| Crystal | Space group | Functional | Result |
|---|---|---|---|
| NaAcTi2O6 | Amm2, #38 | rev-vdW-DF2 | energy above competing phases -21 meV/atom |
| CsAu2F7 | P1, #1 | r2SCAN | energy above competing phases 22 meV/atom |
| Zn2Se7 | C2, #5 | r²SCAN+rVV10 | energy above competing phases 74 meV/atom |
| NaPdH2 | P4/mmm | r2SCAN | energy above competing phases -10 meV/atom; states at Fermi level 0.13 per eV per atom |
| CdZnSe2 | P3m1 | r²SCAN+rVV10 | energy above competing phases 26 meV/atom |
| PdH | P63mc, #186 | r2SCAN | energy above competing phases 54 meV/atom; states at Fermi level 0.23 per eV per atom |
| TeO2 | P212121, #19 | r²SCAN+rVV10 | energy above competing phases -65 meV/atom |
| Pt2BeGa2Si | P-4m2 | r2SCAN | energy above competing phases 47 meV/atom; states at Fermi level 0.34 per eV per atom |
| Cu2BeSiSe4 | I-42m, #121 | r2SCAN | energy above competing phases 37 meV/atom |
| Tl2PdBr6 | R-3, #148 | r²SCAN+rVV10 | energy above competing phases -43 meV/atom |
| K3V5O14 | P31m, #157 | r2SCAN | energy above competing phases 31 meV/atom |
| NaZnP | P63/mmc, #194 | r2SCAN | energy above competing phases -104 meV/atom |
| Rb2ZnTiO4 | Cmc21 | r2SCAN | energy above competing phases 26 meV/atom |
| La2ZnNiO6 | R-3 | r2SCAN | energy above competing phases -34 meV/atom |
| ilmenite-type CuVO3 | R-3, #148 | r2SCAN | energy above competing phases -7 meV/atom |
| Cs3KHBr5 | P63/m | r²SCAN+rVV10 | energy above competing phases -5 meV/atom |